First-principles data

Calculations on the (101) surface plane of Ruddlesden–Popper FeSr2O3F (a half layer of Fe2O2 termination above OF) with r²SCAN+U yield a moment within spheres of topmost atoms (Fe) of 3.67 μB.

With HSE06, we obtain for a random alloy of Bi1.5La0.5O2Te [I4/mmm] a gaps to the conduction edge at other points (zone-boundary point k = (0.5, 0.5, 0)) of 1.26 eV.

With r²SCAN with HSE06 band edges, we obtain for a substitutional Li impurity at the Mg site in monoclinic MgCaGe2O6 [C2/c] (at the defect's most favorable μ limit) a formation energy with Fermi level at valence band top (charge +3) of 0.36 eV, a formation energy with Fermi level at valence band top (charge 0) of 2.03 eV and a formation energy with Fermi level at valence band top (charge -1) of 3.55 eV.

With HSE06, we obtain for the (011) surface plane of monoclinic barium azide (Ba(N3)2) [P21/m] (4 N termination above N, from the bulk band edges) an ionization energy of 6.84 eV.

With PBE0, we obtain for a S–O defect pair (S_N–O_N) in c-boron nitride a binding energy (positive if they attract) (O_N(+1) + S_N(+1) → O_N–S_N(+2)) of -0.77 eV and a binding energy (positive if they attract) (O_N(-1) + S_N(+1) → O_N–S_N(0)) of 1.41 eV.

With r²SCAN, we obtain for the (110) surface plane of cubic yttrium copper oxide (YCu7O12) [Im-3] (2 O termination above O) a mean surface energy of 1.18 J/m² and a mean tensile surface stress averaged over directions of 2.3 N/m.

Calculations on the (111) surface plane of cubic magnesium silicide (MgSi23) [Pm-3n] (Si termination above Mg and 3 Si) with r²SCAN yield a work function of 4.72 eV.

Calculations on the (210) surface plane of cubic barium zirconium sulfide (Ba6ZrS8) [Fm-3m] (S termination above Ba4S2 and, on the other side, S termination above Ba2ZrS2) with r²SCAN+rVV10 yield a mean surface energy of 0.62 J/m², a filled surface states above valence top of 0.51 eV and a mean tensile surface stress averaged over directions of 0.3 N/m.

With r²SCAN, we obtain for monoclinic gallium titanium oxide (Ga2Ti7O6) [C2/m] a formation energy of -2.35 eV/atom.

With r²SCAN, we obtain for the (001) surface plane of tetragonal ordered ZnTe0.2Se0.8 [I-4m2] (a half layer of Zn termination above Te, from the bulk band edges) an electron affinity of 3.63 eV.

Calculations on an Al vacancy in monoclinic aluminum titanium oxide (Al4TiO8) [C2/m] (4i site at (0.46, 0, 0.29)) with r²SCAN with HSE06 band edges yield a unpaired electrons (charge -2) of 1 and a unpaired electrons (charge -3) of 0.00.

With HSE06, we obtain for the (20-1) surface plane of monoclinic tin telluride (Sn2Te5) [C2/m] (Te termination above Te and Sn, from the bulk band edges) an ionization energy of 4.76 eV.

With r²SCAN with HSE06 band edges, we obtain for a substitutional N impurity at the O site in fergusonite lutetium niobate [C2/c] (8f site at (0.25, 0.03, 0.79), most favorable growth conditions for the defect) a formation energy with Fermi level in mid gap of 1.92 eV.

Calculations on monoclinic iridium tungsten telluride (IrWTe4) [Cm] with r²SCAN+rVV10 yield a volume of 26.5 Å³/atom.

Calculations on a F vacancy in rhombohedral cesium lithium aluminum fluoride (Cs2LiAl3F12) [R-3m] (18h position, fractional coordinates 0.14, 0.86, 0.93, optimal growth conditions for forming this defect) with r²SCAN with HSE06 band edges yield a formation energy with Fermi level at valence band top (charge +1) of -5.69 eV, a formation energy with Fermi level at valence band top (charge 0) of 1.72 eV and a formation energy with Fermi level at valence band top (charge -1) of 10.10 eV.

Calculations on As on Si's site next to a vacancy of C in 4H-SiC [P63mc] with HSE06 yield a transition level above valence band (+3/+2) of 0.74 eV, a transition level below conduction band (+3/+2) of 2.40 eV, a transition level above valence band (+2/+1) of 0.85 eV, a transition level below conduction band (+2/+1) of 2.29 eV, a transition level above valence band (+1/0) of 2.04 eV and a transition level below conduction band (+1/0) of 1.10 eV.

Calculations on a substitutional Fe impurity at the Zn site in monoclinic zinc gold fluoride (ZnAu2F8) [P21/c] with r²SCAN with HSE06 band edges yield a unpaired electrons (charge +1) of 5 and a unpaired electrons (charge 0) of 4.

Calculations on the (110) surface plane of monoclinic Zn6Ba3Si4TeO20 [C2/m] (O termination above Zn (out of ZnO) and O and, on the other side, O (out of ZnO) termination above Te, O, ZnO and O) with r²SCAN yield a mean surface energy of 1.38 J/m² and a mean tensile surface stress averaged over directions of 0.7 N/m.

With r²SCAN+rVV10, we obtain for CaCoP [P4/nmm] a volume of 18.7 Å³/atom.

With r²SCAN+U, we obtain for the (001) surface plane of monoclinic MnLaTeO6 [C2/c] (a half layer of La termination above O) a tensile surface stress averaged over directions of -1.4 N/m.

With HSE06, we obtain for a P–B defect pair (P_Si–B_Si) in sinoite (disilicon dinitride oxide) (remark: some electrons of B_Si–P_Si(-4) may be the host's own; B_Si–P_Si(-4) may not be converged; the host may rearrange around B_Si–P_Si(-4)) a transition level above valence band (-2/-4) of 6.53 eV and a transition level below conduction band (-2/-4) of 0.08 eV.

With r²SCAN+rVV10, we obtain for the (10-1) surface plane of monoclinic gold chromium telluride (AuCrTe4) [P2/m] (a half layer of Cr termination above Te) a tensile surface stress averaged over directions of -0.2 N/m.

With r²SCAN, we obtain for an electron trapped by its own lattice distortion in monoclinic LuYO4 [Cm] a trapping energy of 2.76 eV, a level below conduction band of 4.32 eV and a distortion energy of 1.56 eV.

Calculations on a S vacancy in monoclinic Sr6SeS5 [C2/m] (4g site at (0, 0.33, 0)) with r²SCAN+rVV10 with HSE06 band edges (remark: further charges may be stable) yield a zero phonon line (electron capture at charge +2) of 1.78 eV, a relaxation energy (electron capture at charge +2) of 0.52 eV, a mean phonon energy (electron capture at charge +2) of 21 meV, a lower bound on the Huang Rhys factor (electron capture at charge +2) of 24.4, a classical barrier to nonradiative capture (electron capture at charge +2) of 0.78 eV and an emission peak if radiative (electron capture at charge +2) of 1.27 eV.